With HSE12s, we obtain for orthorhombic BaZn₂Ge₂ [Fmmm, No. 69] a theoretical band gap of 0.00 eV. Calculations on tetragonal Cd₂SSe [P4̄m2, No. 115] (+4.5% biaxial strain parallel to (110), zero out-of-plane strain) with B3LYP yield a theoretical band gap of 1.57 eV.